Crystal  System  Method  Mean distance from C to 3 C neighbours (for the defect's C) [Å]  Mean distance from O to 3 Si neighbours (for the defect's O) [Å]
4H-silicon carbide  oxygen incorporated on the carbon sublattice adjacent to a carbon-on-silicon antisite, 4H structure, net charge +2, Cs-symmetric geometry  HSE06 at r2SCAN's lattice  1.520  1.840